DFT results

formula	space group	system	method	remark	result	experiment
Sc2PdCu	P4/mmm	-	MGGAC	-	mean density of states in a window of roughly ±0.2 eV centred on EF 0.653 states/eV per atom; Fermi velocity averaged over the Fermi surface 5.337 10⁵ m/s	-
VZr2S3Se3	P3m1	-	PBEsol	-	mean density of states in a window of roughly ±0.2 eV centred on EF 0.290 states/eV per atom; spin polarization near the Fermi level 67.85 %; maximum local spin moment 1.569 μB	-
CMn2	P-3m1	at the lattice parameters of CV2	HSE06	-	mean density of states in a window of roughly ±0.2 eV centred on EF 0.310 states/eV per atom; spin polarization near the Fermi level -54.85 %; maximum local spin moment 3.049 μB	-
Cu3Au-type ZrPt3	-	-	vdW-DF2	-	mean density of states in a window of roughly ±0.2 eV centred on EF 0.313 states/eV per atom; Fermi velocity averaged over the Fermi surface 2.630 10⁵ m/s	-
TiAl2	Cmmm	+6.75% shear strain between [100] and [001]	PBEsol	-	mean density of states in a window of roughly ±0.2 eV centred on EF 0.443 states/eV per atom; E_strain 22.69 meV/atom; σ_shear 6.981 GPa	-
Mo2GaC MAX phase	P63/mmc	+1% isotropic strain within the (0001) plane	r²SCAN+rVV10	-	mean density of states in a window of roughly ±0.2 eV centred on EF 0.539 states/eV per atom; E_strain 1.665 meV/atom; half-trace of the in-plane stress tensor (compression negative) 2.003 GPa	-
CuSnS3	R-3	[0001] axis strained by -2.25%, remaining dimensions unchanged	r²SCAN-L	-	mean density of states in a window of roughly ±0.2 eV centred on EF 0.745 states/eV per atom	-
PdCu4	I4/m	-	r²SCAN+rVV10	-	mean density of states in a window of roughly ±0.2 eV centred on EF 0.304 states/eV per atom	-
HfIrPdIn	F-43m	-	rMS-RPBEl	-	mean density of states in a window of roughly ±0.2 eV centred on EF 0.554 states/eV per atom; Fermi velocity averaged over the Fermi surface 4.999 10⁵ m/s	-
CoNiW2As4	P-3m1	-	r2SCAN	-	mean density of states in a window of roughly ±0.2 eV centred on EF 0.351 states/eV per atom	-
Cr5S4	I4/m	-	r²SCAN+rVV10	not the ground state	mean density of states in a window of roughly ±0.2 eV centred on EF 0.540 states/eV per atom; spin polarization near the Fermi level 56.36 %; maximum local spin moment 3.675 μB	-
NbNi2In	Fm-3m	-	MN12-SX	-	mean density of states in a window of roughly ±0.2 eV centred on EF 0.338 states/eV per atom; Fermi velocity averaged over the Fermi surface 5.917 10⁵ m/s	-
Y4Sc	I4/m	on the lattice of La4Sc	HSE06	-	mean density of states in a window of roughly ±0.2 eV centred on EF 1.604 states/eV per atom	-
BaNi2Cu3	P6/mmm	-	r2SCAN	-	mean density of states in a window of roughly ±0.2 eV centred on EF 0.418 states/eV per atom; intraband plasma frequency ωp (isotropic average) 4.083 eV; ωp (basal plane) 3.958 eV; Drude plasma energy ħω_p along the c axis 4.321 eV; directionally averaged resistivity–mean free path product 16.34 10⁻¹⁶ Ω m²; bulk resistivity × MFP, basal plane 16.72 10⁻¹⁶ Ω m²	-
Ta2Zr2Ru	I4/mmm	at the lattice parameters of Ta2Nb2Ru	r2SCAN	-	mean density of states in a window of roughly ±0.2 eV centred on EF 0.915 states/eV per atom	-
Ti4PtCu	P4/mmm	-	HSE06	-	mean density of states in a window of roughly ±0.2 eV centred on EF 0.466 states/eV per atom	-
PdPtBr6	R-3	-	vdW-DF-cx	doubtful: a missing or small moment may come from starting with too little spin, or none	mean density of states in a window of roughly ±0.2 eV centred on EF 0.809 states/eV per atom	-
TiTaMnNi	F-43m	-1% isotropic strain within the (001) plane	PBEsol	-	mean density of states in a window of roughly ±0.2 eV centred on EF 1.076 states/eV per atom; Fermi velocity averaged over the Fermi surface 2.874 10⁵ m/s; E_strain 1.599 meV/atom; half-trace of the in-plane stress tensor (compression negative) -1.996 GPa	-
SrMgSi3	I-4m2	-	rSCAN	-	mean density of states in a window of roughly ±0.2 eV centred on EF 0.285 states/eV per atom	-
LaScNi2	Amm2	-	GAM	-	mean density of states in a window of roughly ±0.2 eV centred on EF 0.827 states/eV per atom; Fermi velocity averaged over the Fermi surface 2.954 10⁵ m/s	-
HfIrCu	Cmcm	-1.5% isotropic strain within the (010) plane	r2SCAN	-	mean density of states in a window of roughly ±0.2 eV centred on EF 0.520 states/eV per atom; E_strain 6.483 meV/atom; half-trace of the in-plane stress tensor (compression negative) -4.446 GPa	-
NiAg2Sn2	P-6m2	-	LDA	-	mean density of states in a window of roughly ±0.2 eV centred on EF 0.389 states/eV per atom	-
A15 elemental iron	-	+1.2% isotropic strain within the (001) plane	r2SCAN	-	mean density of states in a window of roughly ±0.2 eV centred on EF 0.773 states/eV per atom; spin polarization near the Fermi level -69.15 %; maximum local spin moment 2.850 μB; E_strain 4.185 meV/atom; half-trace of the in-plane stress tensor (compression negative) 4.364 GPa	unstrained Fe (fcc, Fm-3m): ordered moment 0.7 μB (for Fe, metastable fcc phase)
PdNi2Al	P4/mmm	ε_[001] = -1.5%, uniaxial	r²SCAN+SOC	-	mean density of states in a window of roughly ±0.2 eV centred on EF 0.617 states/eV per atom; maximum local spin moment 0.420 μB; largest orbital moment magnitude on any atom 0.027 μB	-